Calculated properties

r2SCAN meta-GGA gives an excess oxygen atom in a-Pd₈₀Si₂₀ (in one cell, at the most stable site, with nearby atoms Si 1.66, Pd 2.29, Pd 2.38, Pd 2.39 Å away, without zero-point energy) (remark: not checked against measurements; a learned potential made the glass) a solution energy per atom at the energetically most favourable site, relative to spin-triplet O₂(g) of -0.73 eV.
RPBE on rescaled r²SCAN geometries predicts that an excess oxygen atom in a-Ni₅₀Ta₅₀ (single structural model, most stable position, neighboring tantalum atoms at 2.05, 2.06, 2.06 and 2.07 Å, no zero-point correction) (remark: not checked against measurements; a learned potential made the glass) has a solution energy per atom at the energetically most favourable site, relative to spin-triplet O₂(g) of -3.25 eV.
RPBE on rescaled r²SCAN geometries gives an extra O atom in amorphous Ru80P20 (in one cell, at the most stable site, with nearby atoms Ru 1.99, Ru 2.02, Ru 2.03, Ru 2.08 Å away, without zero-point energy) (remark: not checked against measurements; a learned potential made the glass) a solution energy per atom at the energetically most favourable site, relative to spin-triplet O₂(g) of -0.34 eV.
PBEsol on rescaled r²SCAN geometries gives an extra F atom in amorphous W64B20N16 (in one cell, at the most stable site, with nearby atoms W 2.12, W 2.25, W 2.39 Å away, without zero-point energy) (remark: not checked against measurements; a site's energy may be too low, if the glass itself settled; a most stable site has a host atom moved to another place, and a lower one may have been missed; a learned potential made the glass) an energy of solution per solute atom at the most favorable site with respect to gas-phase F₂ of -3.17 eV.
PBEsol on rescaled r²SCAN geometries predicts that an excess fluorine atom in a-Ru₇₀Ta₃₀ (mean of the supercells, without zero-point correction) (remark: not checked against measurements; the glass itself settled at a site, which makes this unsure; a most stable site has a host atom moved to another place, and a lower one may have been missed; a learned potential made the glass) has an energy of solution per solute atom at the most favorable site with respect to gas-phase F₂ of -1.66 eV.
RPBE on rescaled r²SCAN geometries predicts that an extra O atom in amorphous Ti42C17N41 (in one cell, at the most stable site, with nearby atoms Ti 1.75, Ti 1.94, N 2.55 Å away, without zero-point energy) (remark: not checked against measurements; a cell of the glass isn't fully settled; a learned potential made the glass) has a solution energy per atom at the energetically most favourable site, relative to spin-triplet O₂(g) of -3.35 eV.
PBEsol on rescaled r²SCAN geometries predicts that an extra C atom in amorphous MoN (in one cell, at the most stable site, with nearby atoms Mo 2.02, Mo 2.07, Mo 2.07, Mo 2.12, Mo 2.16 Å away, without zero-point energy) (remark: not checked against measurements; a most stable site has a host atom moved to another place, and a lower one may have been missed; a learned potential made the glass) has a per-atom solution energy at the ground-state site, relative to diamond of 0.05 eV.
PBEsol on rescaled r²SCAN geometries predicts that an excess oxygen atom in a-Cu₅₀Zr₅₀ (mean of the supercells, without zero-point correction) (remark: not checked against measurements; a site's energy may be too low, if the glass itself settled; a most stable site has a host atom moved to another place, and a lower one may have been missed; a learned potential made the glass) has a solution energy per atom at the energetically most favourable site, relative to spin-triplet O₂(g) of -5.69 eV.